{"compound": "zinc-blende aluminum phosphide", "space_group": "F-43m", "method": "r2SCAN", "lattice contribution to the thermal conductivity at 300 K, maximized over direction (Boltzmann equation, r2SCAN functional) [W m-1 K-1]": 106.44}